{"compound": "amorphous mixed oxide of indium, gallium and zinc in the atomic proportions 3:2:1", "system": "H atom (of a hydroxyl; nearest O at 1.002 and 1.71 Å; its O has In at 2.20 Å (which has 6 O), In at 2.21 Å (5 O)) at interstitial H (charge +1; as a hydroxyl; nearest metals In at 2.4 Å, In at 2.6 Å, Ga at 3.0 Å, In at 3.1 Å and In at 3.3 Å)", "method": "HSE06 on r2SCAN geometries", "remark": "such values missed their lab check, which had only other elements; a learned potential made the glass", "quadrupolar coupling C_Q(²H) [MHz]": 0.192, "EFG tensor asymmetry": 0.12}
{"compound": "amorphous mixed oxide of indium, gallium and zinc in the atomic proportions 3:1:1", "system": "H atom (of a hydroxyl; nearest O at 0.979 and 1.78 Å; its O has In at 2.17 Å (which has 6 O), In at 2.18 Å (6 O)) at interstitial H (charge -1; as a hydroxyl; nearest metals Ga at 2.6 Å, Ga at 2.7 Å, In at 2.7 Å, In at 2.8 Å and In at 3.2 Å)", "method": "LAK on r2SCAN geometries", "remark": "such values missed their lab check, which had only other elements; a learned potential made the glass; metals trap two of the electrons, and in HSE06 such forms are almost never as stable as charge +1", "quadrupolar coupling C_Q(²H) [MHz]": 0.245, "EFG tensor asymmetry": 0.04}